Compound	System	Method	Remark	Zero-point correction to the forward barrier (with hydrogen) [eV]	Zero-point correction to the forward barrier (with deuterium) [eV]	Zero-point correction to the reverse barrier (with hydrogen) [eV]	Zero-point correction to the reverse barrier (with deuterium) [eV]	Zero-point correction to the reaction energy (with hydrogen) [eV]	Zero-point correction to the reaction energy (with deuterium) [eV]
dangling bond of O3≡Si• type near the SiO2/Si0.75Ge0.25(110) interface (Si0.75Ge0.25 strained to Si)	4.3 Å into the amorphous SiO2 from interface 2, total charge 0, reaction: Si-Cl + H2O → Si-OH + HCl	DFT (r2SCAN)	one path at one site in one model; an end point may not be fully relaxed; only H's modes are counted, with one too many at the saddle; not checked against measurements	-0.030	-0.021	0.069	0.049	-0.099	-0.070